Computed values

HSE06 run on CaO2 (Immm) finished: calculated band gap = 4.13 eV
r²SCAN run on Ti12In3Sn intermetallic (Pmmm, #47), recoil-free γ-ray resonance absorption by tin-119 finished: Sn IS vs. CaSnO3 or SnO2 = 1.50 mm/s, tin quadrupole splitting Δ = 0.01 mm/s, EFG tensor eigenvalue Vzz for Sn = -0.161 ×10²¹ V/m², electric field gradient asymmetry η at the tin nucleus = 0.83
r2SCAN+rVV10 run on PScSe4 (C2/m, #12) finished: formation enthalpy = -0.86 eV/atom
r²SCAN run on V5Mo4Zn intermetallic (P4/mmm, #123) (remark: metallic, and in good metals electrons carry most of the heat) finished: B/G ratio = 3.03, longitudinal wave velocity = 5.89 km/s, speed of sound (transverse waves) = 2.82 km/s, Debye-averaged speed of sound = 3.17 km/s, Debye temperature θD = 390 K, minimal lattice thermal conductivity (k_min) = 1.1 W/(m·K)
r²SCAN run on Ca2RuAl3 (R-3m) finished: interband contribution to ε2 at 0.5 eV = 62, interband contribution to ε2 at 0.75 eV = 35, interband contribution to ε2 at 1 eV = 26, interband contribution to ε2 at 1.25 eV = 22, interband contribution to ε2 at 1.5 eV = 19, interband contribution to ε2 at 2 eV = 19
r²SCAN run on LiOsO4 (lithium osmium oxide) (P2/c, #13) finished: interband contribution to ε2 at 3 eV = 6.1, interband contribution to ε2 at 5 eV = 3.0
r²SCAN run on HgBeS2 (mercury beryllium sulfide) (P-4m2, #115) finished: bulk modulus = 75 GPa
r²SCAN run on Sc6Hf3Zr (P21/m) finished: average Bader volume per Sc atom = 15.7 Å^3, average Bader volume per Hf atom = 35.2 Å^3, average Bader volume per Zr atom = 36.2 Å^3
r²SCAN run on Nb3Rh2In3 intermetallic (P-62m, #189) finished: In 5p PDOS per atom integrated over occupied states = 2.2, occupied In 5p band center relative to the Fermi level = -3.43 eV
r²SCAN run on SrAu2InAl intermetallic (P4/nmm, #129) finished: Drude plasma energy ħΩ_p = 5.13 eV, square root of the mean-square Fermi velocity = 7.35 ×10⁵ m/s, λ × ρ0 = 14.6 ×10⁻¹⁶ Ω m², ωp,min = 3.42 eV, largest intraband plasma frequency = 5.79 eV, ρ × λ (best axis) = 11.4 ×10⁻¹⁶ Ω m²
HSE06 run on BaH2I (Fmmm, #69) finished: calculated direct gap Eg^dir = 3.99 eV, calculated SOC-corrected band gap = 3.82 eV, calculated direct band gap with SOC = 3.89 eV
r²SCAN run on Sc3MnPt4 intermetallic (P4/mmm, #123) finished: maximum sphere-projected spin moment = 4.19 μB